## tetragonal CsLiMnTe₂ (#119), biaxially strained by +0.8% in the (001) plane
HSE06 results
remark: not the ground state
largest spin moment on one atom: 4.654 μB
energy relative to the unstrained cell: 0.548 meV/atom
mean in-plane stress, positive in tension: 0.326 GPa

## cubic Cs₂CuF₆K (#225), biaxially strained by -1.6% in the (111) plane
WC results
largest spin moment on one atom: 1.044 μB
energy relative to the unstrained cell: 1.785 meV/atom
mean in-plane stress, positive in tension: -1.052 GPa

## defect chalcopyrite manganese thiogallate, biaxially strained by -3% in the (001) plane
DD-r2SCANH results
largest spin moment on one atom: 4.455 μB

## monoclinic Gd₂Si₂O₇ (gadolinium pyrosilicate) (#12), P = 10 GPa
HSE06 results
largest spin moment on one atom: 6.917 μB